DFT results

Compound; Space group; Case; Functional; Remark; Result; measured
CuZn2GaS4; I-4; -; r2SCAN+rVV10; -; "G-modulus 37 GPa; Young's modulus (Y) 97 GPa"; -
(001) Ag3CdIn4 surface; P1; -; r2SCAN+rVV10; -; specific surface energy 0.64 J/m2; -
Gd6BeI12; R-3; -; DFT-r2SCAN; -; formation energy from the elements -1.37 eV atom⁻¹; -
KHf2SbS6; C2/m; temperature: 600, bands: hse06, doping: 21; Boltzmann transport at a constant relaxation time (r2SCAN's bands fitted to HSE06's, with spin-orbit coupling); -; "Seebeck coefficient at 600 K and an electron concentration of 10²¹ cm⁻³ in the constant relaxation time approximation -170 μV/K; electron transport effective mass at 600 K and a carrier density of 10²¹ cm⁻³ 2.29 m0; Fermi surface complexity factor at an electron concentration of 10²¹ cm⁻³ and 600 K 2.1; n-type PF_max (600 K, τ = 10 fs) 35.8 μW/(cm K²); best-axis power factor S²σ at optimal electron doping at 600 K for a relaxation time of 10 fs 53.0 μW/(cm K²); best-to-worst-axis S²σ ratio at 600 K, at the electron concentration that maximises the best-axis S²σ 11.1"; -
Y3Pd8Sb4; Fm-3m; -; r2SCAN, from the Fermi surface; -; average plasma frequency 2.42 eV; -
Ti3Al2O; P4132; -; isotropic Eliashberg theory in r2SCAN; -; superconducting transition temperature from isotropic Eliashberg theory 0.0 K; -
Ca3InO4; Pm-3m; wavelength: 633, thickness: 10; DFT-PBEsol; -; "a* value -5; yellowness (b*) -19; metric chroma (C*) 19; planar-surface αs 66 %; daylight transmittance at a film thickness of 10 nm 95 %; width of the spectral range with hyperbolic behavior 0.00 eV"; -
SiO2 (silica); R-3c; -; DFT-r2SCAN; -; incompressibility 130 GPa; SiO2 (amorphous, fused quartz): bulk modulus = 36.5 GPa
Rh3PbSn2; P-62m; -; DFT-r2SCAN; -; formation energy from the elements -0.40 eV atom⁻¹; -
CeHf3Zr4O16; I-4m2; -; DFT-r2SCAN; without LO-TO splitting; top zone-centre optical mode 732 cm-1; -
arsenopyrite-type FeAsSe; -; -; r2SCAN+rVV10; -; volume 15.6 A^3/atom; -
super-Cmcm indium antimonide; -; -; G0W0 from r2SCAN; -; "excited-electron lifetime at 2 eV from one-shot GW 13.3 fs; electron λ_inel (2 eV, G₀W₀) 10.2 nm; electron λ_inel (5 eV, G₀W₀) 2.6 nm; G0W0 hole lifetime at 2 eV 8.5 fs; inelastic scattering length of holes at 2 eV in the G0W0 approximation 6.8 nm"; -
Cs2PbGe; I41cd; -; r2SCAN+rVV10; -; computed minimum direct band gap 0.82 eV; -
Ag2SiO3 (silver metasilicate); Pca21; -; r2SCAN+rVV10; -; net magnetic moment μ 0.00 Bohr magnetons per atom; -
Ti2O3; C2/m; -; DFT-r2SCAN; -; net magnetic moment μ 0.00 Bohr magnetons per atom; -
Fe2Ga2AlN5; I-4m2; -; DFT-r2SCAN; -; volume 11.1 A^3/atom; -
CaHg2Sb2; I41/amd; -; DFT-r2SCAN; -; formation energy from the elements -0.39 eV atom⁻¹; -
B2 indium monotelluride; -; -; r2SCAN+rVV10; -; formation energy from the elements -0.12 eV atom⁻¹; InTe (I4/mcm): formation enthalpy = -17.2 kcal/mol (298 K)
Be2AuAlO4; P-3m1; -; DFT-r2SCAN; -; computed bandgap energy 1.44 eV; -
Li3Pd2Tl4; P-3m1; (01-12) surface; DFT-r2SCAN; -; vacuum work function 3.62 eV; -
BeSiAs2; Pmc21; -; DFT-r2SCAN; -; "density ρ 4.11 g cm⁻³; energy above the lowest-energy combination of other phases 16 meV/atom; atomization energy per atom 3.83 eV atom⁻¹"; -
HfBeGa2; P4/mmm; -; DFT-r2SCAN; -; "density ρ 9.12 g cm⁻³; energy above the lowest-energy combination of other phases 67 meV/atom; atomization energy per atom 4.32 eV atom⁻¹; N(EF) 0.19 per eV per atom"; -
MoBO3; R-3c; temperature: 300, grain: 1000; Boltzmann equation in r2SCAN; -; "r2SCAN Boltzmann-equation mean phonon linewidth relative to frequency at room temperature 0.64 %; proportion of κL due to wave-like phonon tunnelling at room temperature (Boltzmann equation, r2SCAN) 1.29 %"; -
KCuHgSiTe4; P31; -; DFT-HSE06; -; computed bandgap energy 1.18 eV; -